DFT results

Calculations on Ti12O25 [Cm, no. 8] with DFT-r2SCAN yield a tensile modulus of 180 GPa. Calculations on Ta2Ti24O53 [C2, no. 5] with r2SCAN+U yield a tensile modulus of 163 GPa. With DFT-r2SCAN, we obtain for Mg11YCa2Sr3LiN12 [Cm, no. 8] a tensile modulus of 195 GPa. Calculations on K12As4O17 [P1, no. 1] with r2SCAN+rVV10 yield a tensile modulus of 37 GPa. With r2SCAN+rVV10, we obtain for Mo3Hg2I7Br [P-1, no. 2] a tensile modulus of 13 GPa. With DFT-r2SCAN, we obtain for Nb6In3C4 [P-6m2] a tensile modulus of 263 GPa. Calculations on Ga2Mg29Te32 [P-42m, no. 111] with r2SCAN+rVV10 yield a tensile modulus of 35 GPa. Calculations on AlGaAc2O6 [P4/mmm, no. 123] with DFT-r2SCAN yield a tensile modulus of 306 GPa. With DFT-r2SCAN, we obtain for MgRu4Os2Al2Si7 [P-1] a tensile modulus of 306 GPa. Calculations on Ba3V6O19 [P1, no. 1] with DFT-r2SCAN yield a tensile modulus of 64 GPa. Calculations on AlBeCdAgS4 [Pc, no. 7] with r2SCAN+rVV10 yield a tensile modulus of 73 GPa. With r2SCAN+rVV10, we obtain for GdBi18Sb5Se36 [Pm] a tensile modulus of 29 GPa. Calculations on CoRh2Zn [P4/mmm] with DFT-r2SCAN yield a tensile modulus of 224 GPa. With DFT-r2SCAN, we obtain for KY4Th3As6Te2 [R-3m] a tensile modulus of 99 GPa. With DFT-r2SCAN, we obtain for Be2SiS2Br4 [Ibam, no. 72] a tensile modulus of 13 GPa. With r2SCAN+U, we obtain for Mn8Sb16O33 [P1, no. 1] a tensile modulus of 55 GPa. With r2SCAN+U+rVV10, we obtain for Cu5O5N [P-1, no. 2] a tensile modulus of 61 GPa. Calculations on Sn2Hf3O8 [P21/c, no. 14] with DFT-r2SCAN yield a tensile modulus of 127 GPa. Calculations on Ga2AlN3 [Cmc21] with r2SCAN+rVV10 yield a tensile modulus of 300 GPa. Calculations on RuMo15W16 [Cm, no. 8] with DFT-r2SCAN yield a tensile modulus of 358 GPa. With r2SCAN+U, we obtain for AlFeLi2O4 [Pc, no. 7] a tensile modulus of 126 GPa. With DFT-r2SCAN, we obtain for TlDy15O25 [P1, no. 1] a tensile modulus of 165 GPa. Calculations on CuHgBeAlTe4 [I-4] with DFT-r2SCAN yield a tensile modulus of 66 GPa. Calculations on Ga2InZnAs3Te [Pmn21, no. 31] with r2SCAN+rVV10 yield a tensile modulus of 88 GPa.